Simulation summary

Measurements on Rh (Fm-3m) find a work function of 4.98 eV (thermionic emission).
Q: What does r2SCAN meta-GGA give for the (10-10) surface of Rh (P63/mmc) (ending in Rh over 2 Rh)?
A: The work function Φ is 5.0 eV.

Q: What does r2SCAN meta-GGA give for a (10-10) slab of EuZnSi (P6<sub>3</sub>/mmc) (terminated by 2 Eu over ZnSi)?
A: The work function Φ is 2.5 eV.

Task: estimate the r2SCAN meta-GGA result for a (10-10) slab of CaIn<sub>2</sub> (P6<sub>3</sub>/mmc) (terminated by Ca over In).
Answer: work function Φ 2.4 eV

Task: estimate the r2SCAN meta-GGA result for the (101) surface of NbPt2Zn (P4/mmm) (ending in Zn over Pt).
Answer: work function Φ 4.4 eV

Q: What does r2SCAN meta-GGA give for the (010) surface of YCo2Si (Cmcm) (ending in half a plane of Y over Co)?
A: The work function Φ is 3.2 eV.

Q: What does r2SCAN meta-GGA give for the (110) surface of TbMgCo4 (F-43m) (ending in half a plane of Co over TbMgCo2)?
A: The work function Φ is 3.6 eV.

Q: What does r2SCAN meta-GGA give for a (0001) slab of AlB2-type BaGa<sub>2</sub> (terminated by a half-occupied layer of Ba over 2 Ga)?
A: The work function Φ is 1.4 eV.

Task: estimate the r2SCAN meta-GGA result for a (0001) slab of HfNb<sub>2</sub>C<sub>3</sub> (P-3m1) (terminated by a half-occupied layer of Hf over C).
Answer: work function Φ 3.5 eV

Task: estimate the r2SCAN meta-GGA result for a (103) slab of Ti<sub>2</sub>Cu<sub>3</sub> (I4/mmm) (terminated by Cu over Ti, Cu and Cu).
Answer: work function Φ 4.0 eV

Q: What does r2SCAN meta-GGA give for a (110) slab of Ca<sub>2</sub>RhCuGa (Imm2) (terminated by Ca over RhCu)?
A: The work function Φ is 2.5 eV.

Q: What does r2SCAN meta-GGA give for a (110) slab of Co<sub>3</sub>Ni (Pm-3m) (terminated by CoNi over 2 Co)?
A: The work function Φ is 4.3 eV.

Task: estimate the r2SCAN meta-GGA result for the (011) surface of ZrVAl (Imma) (ending in Zr over Al).
Answer: work function Φ 3.9 eV

Task: estimate the r2SCAN meta-GGA result for a (010) slab of Y<sub>3</sub>Zn<sub>4</sub>Si<sub>4</sub> (Immm) (terminated by Y<sub>3</sub>Zn<sub>4</sub>Si<sub>4</sub> over Y<sub>3</sub>Zn<sub>4</sub>Si<sub>4</sub>).
Answer: work function Φ 4.2 eV

Q: What does r2SCAN+rVV10 give for a (110) slab of Cd<sub>2</sub>Sn<sub>2</sub>Sb<sub>3</sub>As (C2) (terminated by Cd over Sb)?
A: The work function Φ is 3.5 eV.

Q: What does r2SCAN meta-GGA give for a (001) slab of Fe<sub>3</sub>CoB<sub>4</sub> (Pm) (terminated by Fe over B)?
A: The work function Φ is 3.8 eV.

Q: What does r2SCAN meta-GGA give for the (001) surface of Fe8N (I4/mmm) (ending in half a plane of Fe over Fe)?
A: The work function Φ is 3.7 eV.

Q: What does r2SCAN meta-GGA give for a (001) slab of ZrNi<sub>2</sub>P<sub>2</sub> (I4/mmm) (terminated by a half-occupied layer of Zr over P)?
A: The work function Φ is 2.9 eV.

Q: What does r2SCAN+rVV10 give for the (10-10) surface of GeSiTe3 (P-31m) (ending in 2 Te over Ge)?
A: The work function Φ is 4.7 eV.

Q: What does r2SCAN meta-GGA give for a (301) slab of Ni<sub>8</sub>Pd (I4/mmm) (terminated by Ni<sub>8</sub>Pd over Ni<sub>8</sub>Pd)?
A: The work function Φ is 4.8 eV.

Task: estimate the r2SCAN meta-GGA result for a (110) slab of TiVN<sub>2</sub> (P4/mmm) (terminated by TiVN<sub>2</sub> over TiVN<sub>2</sub>).
Answer: work function Φ 3.0 eV

Q: What does r2SCAN meta-GGA give for the (031) surface of Y3Ge5 (Fdd2) (ending in Ge over Ge and Ge)?
A: The work function Φ is 4.0 eV.

Q: What does r2SCAN meta-GGA give for the (100) surface of Sc3P (Pnma) (ending in half a plane of Sc over P)?
A: The work function Φ is 3.3 eV.

Q: What does r2SCAN meta-GGA give for a (10-10) slab of WCoP<sub>2</sub> (P6<sub>3</sub>/mmc) (terminated by P over WCo)?
A: The work function Φ is 5.1 eV.

Task: estimate the r2SCAN meta-GGA result for the (110) facet of AuCu4Er (F-43m, cubic) (outermost layer ErCu2Au, subsurface 2 Cu).
Answer: work function Φ 3.5 eV